Computed values

Q: What does LDA give for the (10-10) surface of CrRu2 (P63/mmc) (7.1 Å film)?
A: The mean density of states in a window of roughly ±0.2 eV centred on EF is 1.189 states/eV per atom, the spin polarisation near the Fermi level is 25.82 % and the max. atomic spin moment ms is 2.017 μ_B.

Q: What does HSE06 give for a Cu-for-Hf substitution in tetragonal SrHfO3 (I4/mcm, No. 140) (1 in 6) (remark: doubtful: a hybrid seldom loses a moment, so this one has probably kept a false state from its start)?
A: The calculated maximum bandgap in the neighbourhood of the Fermi energy is 4.054 eV, the calculated gap between the highest occupied and lowest unoccupied levels is 0.000 eV, the net magnetic moment of the simulation cell (spin only) is 0.000 μ_B and the max. atomic spin moment ms is 0.000 μ_B.
Experimentally, undoped SrHfO3 (cubic perovskite, Pm-3m) has a band gap of 6.1 eV.